Simulation summary

## Mg<sub>4</sub>ScTi<sub>3</sub>Rh<sub>4</sub>Pt<sub>4</sub> (space group P-42m, No. 111)
r2SCAN meta-GGA results
density of states within about 0.4 eV of the Fermi level: 0.524 states/eV per atom

## CrRu<sub>2</sub>(1 0 0) slab (space group C2/m, No. 12), 13.9 Å thick film
HSE06 hybrid DFT results
work function: 4.36 eV

## SrGaSi (space group I4<sub>1</sub>md, No. 109), Na on the Sr site (Na<sub>Sr</sub>), on 1 of 10 sublattice sites
DFT (PBEsol) results
substitution energy: 1.70 eV

## Hf<sub>4</sub>Co<sub>7</sub>Ge<sub>6</sub> (space group Im-3m, No. 229), Ni on the Co site (Ni<sub>Co</sub>) (6-fold site), Ni doping level: 14.3%
DFT (PBEsol) results
density of states within about 0.4 eV of the Fermi level: 0.581 states/eV per atom